First-principles data

* half-Heusler LuNiSb, carriers: holes: a thermal average over PBEsol's bands (fitted to HSE06's, with spin-orbit coupling) holes' conductivity mass on HSE06's bands 0.304 mₑ
* GeSi₄S₆ [F4̄3m], carriers: both: a thermal average over PBEsol's bands (fitted to HSE06's, with spin-orbit coupling) holes' conductivity mass on HSE06's bands 2.393 mₑ
* MgBe₃Te₄ [I4̄2m], carriers: holes: a thermal average over PBEsol's bands (fitted to HSE06's, with spin-orbit coupling) holes' conductivity mass on HSE06's bands 0.545 mₑ
* chalcopyrite CuBTe₂, carriers: holes: a thermal average over PBEsol's bands (fitted to HSE06's, with spin-orbit coupling) holes' conductivity mass on HSE06's bands 0.313 mₑ
* InAl₂Sb₃ [Cc]: a thermal average over PBEsol's bands (fitted to HSE06's, with spin-orbit coupling) holes' conductivity mass on HSE06's bands 0.375 mₑ
* ZnAs₂ [P2₁/c]: a thermal average over PBEsol's bands (fitted to HSE06's) holes' conductivity mass on HSE06's bands 0.349 mₑ
* WBSe₃ [P3̄m1], carriers: holes: a thermal average over PBEsol's bands (fitted to HSE06's, with spin-orbit coupling) holes' conductivity mass on HSE06's bands 0.653 mₑ
* ZnBeTe₂ [I4̄2d], carriers: holes: a thermal average over PBEsol's bands (fitted to HSE06's, with spin-orbit coupling) holes' conductivity mass on HSE06's bands 0.421 mₑ
* CaAl2Si2-type BaMg2As2 [P-3m1], carriers: holes: a thermal average over PBEsol's bands (fitted to HSE06's, with spin-orbit coupling) holes' conductivity mass on HSE06's bands 0.569 mₑ
* wurtzite AlP [P63mc], carriers: holes: a thermal average over PBEsol's bands (fitted to HSE06's, with spin-orbit coupling) holes' conductivity mass on HSE06's bands 1.003 mₑ
* rhombohedral Al₄C₃ [R3̄m]: a thermal average over PBEsol's bands (fitted to HSE06's) (remark: not converged) holes' conductivity mass on HSE06's bands 2.324 mₑ